Calculated properties

tetragonal Li₅TiNAs₂ (P4/mmm)
functional: TPSS
atomic volume: 13.9 A^3/atom

rhombohedral MgInAlO₄ (R3m)
functional: PBE+D3(BJ)
hole effective mass m_h* harmonically averaged over directions: 2.696 m0

GeSi7 (R3m), -0.75% biaxial strain in the (0001) plane
functional: DFT (PBEsol)
hole effective mass m_h* harmonically averaged over directions: 0.203 m0
E_strain: 1.594 meV atom⁻¹
average in-plane stress (tensile positive): -1.645 GPa

hexagonal Be₃Al (P6̄m2)
functional: DFT (PBEsol)
wavenumber of the lowest-lying optical phonon at the Brillouin zone centre (negative if imaginary): 131.6 cm-1